Calculated properties

Compound  Symmetry  Method  Remark  Formation energy [eV per atom]
monoclinic ScSb3SeTe5  Pm, monoclinic  rVV10  -  -0.42
triclinic Na2HPS4  P1, triclinic  DFT (LDA)  doubtful: it includes the strain energy of another functional's geometry  -0.73